Simulation summary

r²SCAN gives fcc Au Σ7 (321)[1̄11] symmetrical tilt boundary containing Tl (one impurity atom per 0.95 nm²) (remark: this method missed its lab check) an E_seg at the most favorable segregation site, relative to a substitutional site in bulk Au (negative if bound) of -0.49 eV.